Calculated properties

Ir4SiP (P4/mmm) by DFT (r2SCAN) -> states at Fermi level with spin-orbit coupling 0.61 per eV per atom, cohesive energy with spin-orbit coupling 6.09 eV/atom
Hf6NiIr5 (Immm) by DFT (r2SCAN) -> states at Fermi level with spin-orbit coupling 0.56 per eV per atom, cohesive energy with spin-orbit coupling 6.94 eV/atom
Mg5Au6Ge (Cmmm) by DFT (r2SCAN) -> states at Fermi level with spin-orbit coupling 0.30 per eV per atom
K2Sc2Sb2S (I4/mmm) by r²SCAN+rVV10 -> states at Fermi level with spin-orbit coupling 0.17 per eV per atom